According to DLPNO-CCSD(T)/CBS//B3LYP-D4 plus ωB97M-V/SMD solvation, the aqueous reaction Si(NH2)F2-NH2 + HF + H3O⁺ (Si–N cleavage, silicon nitride cluster model) (1 M pre-complexed etchant, +3 explicit H2O, associative route) (remark: this method missed its lab check; the change with temperature is unreliable; ωB97M-V's Si-N barriers are far below those from measured etch rates) has a log10 of the Eyring rate per bond in s⁻¹ (80 °C, 1 mol/L of preassociated etchant) of 1.2.

At the LC-ωPBE-D3(BJ)/SMD//B3LYP-D4 level, water attack facilitated by H2SO4(aq) on the SiN_x model cluster Si(OH)3-N(SiH3)2 with rupture of the Si–N bond (1 M pre-complexed etchant, +3 explicit H2O, associative route) (remark: this method missed its lab check; the change with temperature is unreliable; ωB97M-V's Si-N barriers are far below those from measured etch rates) shows a log10 of the Eyring rate per bond in s⁻¹ (80 °C, 1 mol/L of preassociated etchant) of 3.6 and a log10 of the Eyring rate per bond in s⁻¹ (160 °C, 1 mol/L of preassociated etchant) of 3.3.